Simulation summary

[the RPA on formation and cohesion (on r²SCAN's orbitals)] Ruddlesden-Popper ZrBa2O4: cohesive energy by the RPA = 6.16 eV per atom
[the RPA on formation and cohesion (on r²SCAN's orbitals)] SnMgF6 (R-3): cohesive energy by the RPA = 4.24 eV per atom
[the RPA on formation and cohesion (on r²SCAN's orbitals)] rutile NbO2 (P4_2/mnm): cohesive energy by the RPA = 6.57 eV per atom, formation energy by the RPA = -2.62 eV per atom [observed: formation enthalpy = -797 kJ/mol (rutile type); NbO2 (tetragonal, I41/a): cohesive energy = 6.9272 eV per atom (0 K)]
[the RPA on formation and cohesion (on r²SCAN's orbitals)] rock-salt LiBr (Fm-3m): cohesive energy by the RPA = 3.08 eV per atom, formation energy by the RPA = -1.784 eV per atom [observed: cohesive energy = 3.23 eV per atom (NaCl type), formation enthalpy = -83.9 kcal/mol (NaCl type, 298 K)]
[the RPA on formation and cohesion (on r²SCAN's orbitals)] SnTi3O8 (P2): cohesive energy by the RPA = 5.93 eV per atom
[the RPA on formation and cohesion (on r²SCAN's orbitals)] Sr2BN2F (Pnma): cohesive energy by the RPA = 5.13 eV per atom, formation energy by the RPA = -1.98 eV per atom
[the RPA on formation and cohesion (on r²SCAN's orbitals)] IrNi4Ta (F-43m): cohesive energy by the RPA = 5.68 eV per atom, formation energy by the RPA = -0.289 eV per atom
[the RPA on formation and cohesion (on r²SCAN's orbitals)] Rh6CaGe3Sb (P-6m2): cohesive energy by the RPA = 5.15 eV per atom, formation energy by the RPA = -0.62 eV per atom